Simulation summary

Calculations on NbV5 (P2/m, No. 10) with PET-OMAD-S (machine-learned potential) yield an average volume per atom of 13.7 Å3/atom.

Calculations on a neutral H interstitial defect (H_i) in InGa2As2Sb (Cm, No. 8) (36-atom cell, chemical potentials of the pure elements) with DFT-HSE06 (remark: doubtful: it includes the strain energy of another functional's geometry) yield a defect formation enthalpy ΔH_f of 1.93 eV.

With DD-r2SCANH, we obtain for S-site N (N_S) (site 2 of 7) in Pt3SnSeS7 (P1, No. 1) (substitution level 1/28) a calculated maximum gap around the Fermi energy of 1.449 eV, a calculated gap between the highest occupied and lowest unoccupied levels of 1.449 eV, a net spin magnetisation per cell of 1 Bohr magnetons and a largest on-site spin moment of 0.754 Bohr magnetons.

Calculations on In-site Cd (Cd_In) in InAu2Bi (Pmmn, No. 59) (substitution level 1/8) with DFT-r2SCAN yield a DOS within ~0.4 eV of E_F of 0.365 states/eV per atom.

Calculations on a neutral In-on-P antisite (site 2 of 5) in In5AlP5Sb (P3m1) (48-atom cell) with DFT-r2SCAN (remark: doubtful) yield a net spin magnetisation per cell of 0.222 Bohr magnetons and a largest on-site spin moment of 0.043 Bohr magnetons.

Calculations on the (010) facet of TeSe (P212121, No. 19) (thickness t = 16.4 Å) with DFT-PBEsol yield an E_surf of 0.20 J m⁻².

Calculations on ThPbI2Br4 (Cc, No. 9) with MACE-MPA-0 (machine-learned potential) yield a Voigt–Reuss–Hill shear modulus of 5.58 GPa, a Young's modulus (Voigt–Reuss–Hill average) of 14.25 GPa, a highest Gamma-point phonon wavenumber of the calculated cell of 198.0 cm^-1, an enthalpy of mixing ΔH_mix from the P-31c end members ThPbI6 and ThPbBr6 of -2.027 meV per atom, a ν (Hill average) of 0.278 and an aggregate compressional wave velocity V_P of 1.922 km s⁻¹.

With HSE06+D3, we obtain for a sheet of ZrS2IBr (P-1) (2 layers) a mean distance to the closest neighbouring atom of 2.465 Å, a vertical distance between the top and bottom atoms of 10.82 Å and a mean spacing of neighbouring layers of 6.875 Å.

With DFT-HSE06, we obtain for a neutral Sn vacancy in Ba5Ga2Al3Sn (P-6m2) (44-atom cell) (remark: doubtful) a DOS within ~0.4 eV of E_F of 0.271 states/eV per atom.

With DFT-PBEsol, we obtain for Co3Pt3Ni (R3m, No. 160) a unit-cell parameter a of 2.645 Å, a c-axis lattice parameter of 44.23 Å, a ρ_calc of 15.25 g/cm^3, a mean distance to the closest neighbouring atom of 2.528 Å and a shortest interatomic distance d_min of 2.418 Å.

With DFT-HSE06, we obtain for LaGa2Si2 (P-3m1, No. 164) an average volume per atom of 21.8 Å3/atom.

With r2SCAN-L, we obtain for VWC2 (Imm2, No. 44) a DOS within ~0.4 eV of E_F of 0.673 states/eV per atom.

With DFT (LDA), we obtain for Cu-site Zn (Zn_Cu) in stannite-type Cu2HgSnSe4 (substitution level 1/8) a calculated gap between the highest occupied and lowest unoccupied levels of 0.000 eV.

With DFT-PBEsol, we obtain for Ag-site Cd (Cd_Ag) (site 1 of 3) in CsAg3F6 (P1, No. 1) (substitution level 1/9) (remark: doubtful) a net spin magnetisation per cell of 0.416 Bohr magnetons and a largest on-site spin moment of 0.070 Bohr magnetons.

With DFT-PBEsol, we obtain for Sc10Sb3As3 (P-62m, No. 189) a DOS within ~0.4 eV of E_F of 0.787 states/eV per atom.

With r2SCAN+SOC, we obtain for the (110) facet of ZrAu2Al (Fm-3m, No. 225) (thickness t = 7.0 Å) an E_vac − E_F of 4.32 eV.